First-principles data

At the r2SCAN+rVV10 level, Pb17PdTi6O36 [Cm] shows a density of 8.23 g/cm³, an energy above competing phases of 140 meV/atom and a cohesive energy of 4.87 eV/atom. At the r2SCAN+rVV10 level, YAg3Te3 [R-3] shows a density of 6.94 g/cm³, an energy above competing phases of 12 meV/atom and a cohesive energy of 3.68 eV/atom. At the r2SCAN level, ordered W0.25Mo0.75 [Fm-3m] shows a density of 12.47 g/cm³, an energy above competing phases of 1 meV/atom, a cohesive energy of 6.22 eV/atom and a states at Fermi level of 0.53 per eV per atom. At the r2SCAN level, Ca2MnPtSi2O10 [P2/c] shows a density of 5.04 g/cm³, an energy above competing phases of 32 meV/atom and a cohesive energy of 5.69 eV/atom. According to r2SCAN+U, Cu5Al5GeO12 [Pm] has a density of 5.11 g/cm³ and an energy above competing phases of 28 meV/atom. According to r2SCAN, TiNb2O6 [P4_2/mnm] has a density of 5.34 g/cm³, a cohesive energy of 6.79 eV/atom and a states at Fermi level of 0.239 per eV per atom. According to r2SCAN, NiS [P4_2/m] has a density of 5.22 g/cm³, an energy above competing phases of 59 meV/atom, a cohesive energy of 4.21 eV/atom and a states at Fermi level of 0.05 per eV per atom. In the lab, NiS (millerite, R3m) shows a cohesive energy of 4.12 eV per atom. In the lab, NiS (phase not stated) shows a density of 5.3 g/cm³. At the r2SCAN level, KGdF4 [Pnma] shows a density of 5.25 g/cm³, an energy above competing phases of -16 meV/atom and a cohesive energy of 5.37 eV/atom. At the r2SCAN level, Ba9W7O27 [R-3m] shows a density of 8.23 g/cm³, an energy above competing phases of 45 meV/atom and a states at Fermi level of 0.15 per eV per atom. According to r2SCAN+U, Cu2ZnO4 [I4_1/amd] has a density of 5.59 g/cm³ and an energy above competing phases of 75 meV/atom. According to r2SCAN, Co2Cr3O12 [Pbcn] has a density of 3.53 g/cm³, an energy above competing phases of 8 meV/atom and a cohesive energy of 4.75 eV/atom. According to r2SCAN, BaSc8Sn2Te8 [P2/m] has a density of 5.23 g/cm³, an energy above competing phases of 44 meV/atom, a cohesive energy of 4.41 eV/atom and a states at Fermi level of 0.28 per eV per atom.